Computed values

In experiments on TiLi2O3 (A), the formation enthalpy is -1670.7 kJ/mol (298 K). Calculations on TiLi$_{2}$O$_{3}$ [C2/c] with DFT (r2SCAN) yield an E$_{f}$ of -2.9 eV atom⁻¹.
Calculations on a neutral Au vacancy (10-fold site) in Au7AgGa2Sb2 [I4/mmm] (24-atom cell, from the pure elements) with hybrid DFT (HSE06) (remark: doubtful: it includes the strain energy of another functional's geometry) yield an E$_{f}$ of 0.6 eV.
With DFT (LDA), we obtain for a neutral Se-on-Ag antisite defect (next to 3 Ag, 3 Se and 1 Te) in Ag$_{2}$SrSeTe [P3m1] (30-atom cell, from the pure elements) (remark: doubtful: it includes the strain energy of another functional's geometry) an E$_{f}$ of 0.8 eV.
Calculations on a thin (100)-oriented layer of AgPdCaSi$_{2}$ (about 10 Å thick, with Cu for the outermost Ag) with hybrid DFT (HSE06) yield a theoretical bandgap energy of 0.0 eV.
Calculations on a neutral Ga self-interstitial in Ga$_{4}$InAsSb$_{4}$ [R3m] (30-atom cell) with DFT (r2SCAN) yield a density of states within about 0.4 eV of the Fermi energy of 0.154 states/eV per atom.
Calculations on a (1 1 0) slab of ordered Hf$_{0.5}$Ti$_{1.5}$Cu [P4mm] (8.4 Å film) with hybrid DFT (HSE06) yield a WF of 4.1 eV.
Calculations on a (0 0 1) slab of Ni$_{2}$Ti$_{3}$Si$_{4}$ [C2/m] (6.8 Å film) with r2SCAN+rVV10 yield a WF of 4.1 eV.
Calculations on a (1 1 0) slab of WVNb$_{2}$ [Fm-3m] (4.5 Å film) with DFT (r2SCAN) yield a density of states within about 0.2 eV of the Fermi energy of 1.556 states/eV per atom.
With DFT (r2SCAN), we obtain for a (1 0 0) slab of MgSeO$_{3}$ [Pnma] (5.9 Å film) an electron affinity χ of 3.0 eV.
Calculations on a (0 1 0) slab of Al$_{4}$InAs$_{3}$Sb$_{2}$ [Imm2] (8.4 Å film) with DFT (PBEsol) yield a specific surface energy of 0.7 J m-2.
Calculations on Hg substituting for B in Ga3BAs4 [P1] (1 in 4) with hybrid DFT (HSE06) yield a theoretical maximum gap around the Fermi energy of 1.232 eV and a theoretical HOMO-LUMO gap of 0.000 eV.
With DFT (PBEsol), we obtain for Al substituting for Cd in SnCdAg$_{2}$Se$_{4}$ [Pm] (1 in 4) a theoretical HOMO-LUMO gap of 0.000 eV.
With PET-OMat-S (machine-learned potential), we obtain for AuPdMg$_{3}$ [Cmcm] (remark: without LO-TO splitting) a highest Γ-point phonon frequency of 283 cm-1.
Calculations on W$_{3}$SnSe$_{8}$ [P-3m1] with r2SCAN+rVV10 yield a ρ of 7.982 g/cm3, a ⟨d$_{NN}$⟩ of 2.567 angstrom, a lattice constant a of 7.166 angstrom, a unit cell dimension c of 6.090 angstrom, a mean Sn–neighbor distance (6 nearest neighbors) of 2.681 angstrom and a mean W–neighbor distance (6 nearest neighbors) of 2.561 angstrom.
With HISS, we obtain for IrRuLaAsP [C222$_{1}$] (remark: doubtful: the cell and its end members may not have kept one structure) a mixing energy relative to LaRuIrAs$_{2}$ and LaRuIrP$_{2}$ in the I-4m2 structure of -3.239 meV/atom.
With PBEsol+DMFT, we obtain for Ta substituting for vanadium in Mo$_{2}$VS$_{4}$ [P-1] (1 in 4) a max. long-lived d moment (PM state) of 2.265 μB and an instantaneous d-shell moment (maximum over sites) of 2.655 μB.
Calculations on Bi substituting for Se (next to 3 Pd) in a sheet of PdSnSe3 (1 in 12) with r2SCAN+D3(BJ) yield a substitution energy E$_{sub}$ of 0.4 eV.
With hybrid DFT (HSE06), we obtain for Pb substituting for Ge (next to 1 S) in SnGe3S2Te2 [Pm] (1 in 12) (remark: doubtful: it includes the strain energy of another functional's geometry) a substitution energy E$_{sub}$ of -0.7 eV.
With DFT (r2SCAN), we obtain for HfWO4 [I41md] an E$_{f}$ of -2.8 eV atom⁻¹.
With hybrid DFT (HSE06), we obtain for a (1 1 0) slab of CuBaAs [I4$_{1}$md] (9.4 Å film) a ⟨d$_{NN}$⟩ of 2.659 angstrom, a slab thickness d between the centres of the outermost atoms of 7.955 angstrom and a min. internuclear distance of 2.334 angstrom.
With r2SCAN+D3(BJ)-ATM, we obtain for N substituting for C (next to 6 Ti) in ordered Zr$_{0.5}$Ti$_{1.5}$C [P-3m1] (1 in 12) a density of states within about 0.4 eV of the Fermi energy of 0.764 states/eV per atom.
Calculations on a neutral missing Rh atom in RhIrTa [P6$_{3}$/mmc] (36-atom cell) with N12 yield a density of states within about 0.4 eV of the Fermi energy of 0.618 states/eV per atom.
Calculations on a (1 0 0) slab of Sn$_{5}$AuSb$_{4}$ [I4/mmm] (6.4 Å film) with SG4 (remark: doubtful) yield a density of states within about 0.2 eV of the Fermi energy of 0.483 states/eV per atom.
With hybrid DFT (HSE06), we obtain for a (0 1 0) slab of AlLa$_{2}$Si [Pmc2$_{1}$] (18.2 Å film) a WF of 3.4 eV.
Calculations on a neutral missing La atom in La$_{4}$Ba$_{2}$As$_{3}$N$_{2}$ [I4/mmm] (33-atom cell) with DFT (r2SCAN) yield a maximum atomic displacement in the host lattice of 0.685 angstrom.
With DFT (PBEsol), we obtain for Al$_{5}$CoIr$_{4}$ [P4/mmm] an E$_{f}$ of -0.9 eV atom⁻¹.
With DFT (r2SCAN), we obtain for P substituting for Sn in GeSi5C5Sn [Pm] (1 in 4) a lattice constant a of 5.727 angstrom, a unit cell dimension b of 3.244 angstrom, a unit cell dimension c of 7.990 angstrom, a mean dopant-site bond length (CN = 4) of 1.950 angstrom and a change in average atomic volume of -2.293 %.
With DFT (PBEsol), we obtain for ZnAgPtSc [F-43m] a volume per atom of 16 A^3/atom.
Calculations on a neutral missing At atom (site 2 of 2) in BiAt [C2/m] (24-atom cell) with HSE06+D3(BJ) yield a theoretical maximum gap around the Fermi energy of 0.389 eV and a theoretical HOMO-LUMO gap of 0.000 eV.
With MS-PBEl, we obtain for a neutral Nb self-interstitial in W$_{3}$NbS$_{3}$Se$_{5}$ [Pm] (24-atom cell) (remark: doubtful: the cells may differ in a second way, such as a distortion that only some of them made, so their differences needn't come from the stated change) a density of states within about 0.4 eV of the Fermi energy of 0.286 states/eV per atom.
With GW (G0W0@r2SCAN), we obtain for Ti substituting for Sc in ScK$_{3}$Cl$_{6}$ [R-3] (1 in 4) a theoretical HOMO-LUMO gap of 3.305 eV.
Calculations on a neutral missing B atom in Rh$_{6}$Sc$_{2}$B [Fm-3m] (36-atom cell, from the pure elements) with DFT (r2SCAN) yield an E$_{f}$ of 2.3 eV.